1. diffusion of the Ni vacancy along the (110) twin boundary in MnP-type NiSi: r²SCAN (remark: not checked against measurements) defect formation energy at the boundary minus that of the same defect in bulk NiSi -0.44 eV